DFT results

According to MS-B86bl, Zr substituting for Ta (next to 12 Co and 4 Ta) in Ta3NbCo8 in P-4m2 (1 in 6) (remark: doubtful: it includes the strain energy of another functional's geometry) has an energy of substitution of -0.28 eV.

At the RPA@r2SCAN level, YAl3N4 (yttrium aluminum nitride) in Pm-3m (remark: doubtful: the cell and its end members may not have kept one structure) shows an enthalpy of mixing ΔH_mix from the Fm-3m end members YN and AlN of 465.5 meV atom⁻¹.

According to DFT (PBEsol), the (111) surface plane of cubic Al3Ti (d_slab = 11.4 Å) has an electronic density of states near the Fermi level (within about 0.2 eV) of 0.386 states/eV per atom.

At the DFT (r2SCAN) level, a neutral Zn vacancy defect (site 2 of 2) in O6SbScZn2 in R3 (40-site supercell) shows a net magnetic moment of the simulation cell (spin only) of 2 μB and a largest atomic spin magnetic moment of 0.198 μB.

At the DFT (r2SCAN) level, the (010) surface plane of NbWPd2Si2 (niobium tungsten palladium silicide) in P21/m (d_slab = 7.4 Å) shows a surface energy σ of 2.31 J/m².

At the DFT (LDA) level, As2GaIn4N3 in C2/m shows an electronic density of states near the Fermi level (within about 0.4 eV) of 0.219 states/eV per atom.

At the SevenNet-l3i5 (machine-learned potential) level, a neutral Sr vacancy defect in CsSrN9 (cesium strontium nitride) in C2/c (relative to the pure elements, supercell of 44 atoms) shows an energy of formation of 6.48 eV.

At the HSE06+D3(BJ) level, a sheet of Pt5Se9Te in Cm (2 layers) (remark: doubtful) shows an IP of 5.41 eV.